DFT results

- MgMnSi2O6 in C2/c, monoclinic: r2SCAN+U maximum local magnetic moment 4.20 μ_B, μ_0M_s 0.00 T, energetic preference for ferromagnetism over the lowest-lying alternative ordering -4 meV per magnetic atom
- Rb2AsS3 in C2/m, monoclinic: r2SCAN net magnetization 0.00 Bohr magnetons per atom
- high-temperature tetragonal niobium oxyphosphate: HSE06 formation energy per atom -2.58 eV per atom
- SmMgIn in P-62m, hexagonal: r2SCAN formation energy per atom -0.54 eV per atom
- Ba3Pt2O7 in Cc, monoclinic: r2SCAN+rVV10 atomic volume 15.9 Å3/atom
- FePt2(001) slab in I4/mmm, tetragonal: r2SCAN surface energy per unit area 1.58 J/m2
- Al35MoN36 in Cm, monoclinic: HSEsol (remark: the magnetic order is undecided) maximum local magnetic moment 1.35 μ_B, μ_0M_s 0.05 T
- Sr3Pd4Sb4 in Immm, orthorhombic: r2SCAN+rVV10 density 7.05 g/cc, energy above the lowest-energy combination of other phases -1 meV/atom, cohesive energy 4.09 eV per atom, electronic density of states at the Fermi level N(EF) 0.41 per eV per atom
- Rb2Pb2O3(100) slab in I2_13, cubic, alternative slab cut: r2SCAN+rVV10 surface energy per unit area 0.69 J/m2
- Ca2Bi10O17 in P1, triclinic: HSE06 calculated Eg 3.47 eV
- TlCu4Se3 in P4/mmm, tetragonal: PBEsol rigidity modulus 20 GPa, elastic modulus 53 GPa
- Ge15VTe8Se8 in P1, triclinic: r2SCAN maximum local magnetic moment 2.51 μ_B, μ_0M_s 0.00 T, energetic preference for ferromagnetism over the lowest-lying alternative ordering -3 meV per magnetic atom
- yttrium oxyselenide (Y2O2Se) in P-3m1, trigonal: G0W0 from r2SCAN (with r2SCAN's spin-orbit coupling added) calculated lowest direct G₀W₀ quasiparticle gap including SOC 3.88 eV, calculated G0W0+SOC direct–fundamental gap difference 0.09 eV
- Zr5ZnSn3(0001) slab in P6_3/mcm, hexagonal: r2SCAN surface energy per unit area 1.64 J/m2
- Pb2IrO6 in Pnnm: r2SCAN (remark: the magnetic order is undecided) net magnetization 0.00 Bohr magnetons per atom
- Pr2Pt5Cu5 in Pmmm: r2SCAN formation energy per atom -0.65 eV per atom